With r²SCAN, we obtain for monoclinic In₂GaSb₃ [Cm, monoclinic] a calculated gap between filled and empty levels of 0.047 eV.
Calculations on rhombohedral Ru₄Pb₃Si [R3, rhombohedral] with HSE yield a calculated gap between filled and empty levels of 0.200 eV.
Calculations on Bi substituting for Se in trigonal ZrSn₂S₅Se [P3m1, trigonal] (1 out of 4) with optB88-vdW yield a calculated gap between filled and empty levels of 0.000 eV.
With HSE, we obtain for Hg substituting for B in Na3BN2 [P21/c] (1 in 4) a calculated gap between filled and empty levels of 1.338 eV, a net spin moment of the cell of 1 μB and a largest spin moment on one atom of 0.433 μB.
Calculations on N substituting for O (site 1 of 3) in GeSi3O8 [C2/m] (1 in 24) with PBE0 yield a calculated gap between filled and empty levels of 3.657 eV, a net spin moment of the cell of 1 μB and a largest spin moment on one atom of 0.603 μB.
With r²SCAN, we obtain for S substituting for As in chalcopyrite ZnSnAs₂ (dopant: S, 12.5%) a calculated gap between filled and empty levels of 0.000 eV.
Calculations on Se substituting for P (next to 2 Ga and 2 In) in orthorhombic ordered In₀.₇₅Ga₀.₂₅P [Amm2, orthorhombic] (dopant: Se, 25%) with GGA-PBEsol yield a calculated gap between filled and empty levels of 0.000 eV.
Calculations on O substituting for F (site 4 of 4) in orthorhombic GaAl₂F₉ [Cmmm, orthorhombic] (1 out of 18) with HSE06@PBE yield a calculated gap between filled and empty levels of 3.673 eV, a net spin moment of the cell of 1 μB and a largest spin moment on one atom of 0.507 μB.